Calculated properties

partially F-exchanged H–Si(100)-(2×1), one H per dimer atom before 3.4 exchanges of H for F per nm², one impact of a neutral 25 eV Ar atom, incident along the normal, on a line that passes 1.44 Å from F 1.5 Å above the top and 1.75 Å from Si at the top, slab at 0 K by r2SCAN molecular dynamics (remark: not checked against measurements; one trajectory, not a mean) → number of bonds of the slab remaining broken among retained atoms, after relaxation 2, number of bonds formed anew between the slab's remaining atoms, relaxed structure 1
a-Si3N4 with F and NH after structural rearrangement, one impact of a neutral 50 eV Ar atom, incident at 75° from the normal, on a line that passes 1.95 Å from F 0.4 Å below the top and 1.99 Å from H 0.7 Å above the top, slab at 0 K by r2SCAN molecular dynamics (remark: not checked against measurements; one trajectory, not a mean; a learned potential made the glass) → number of broken bonds remaining in the slab 0.00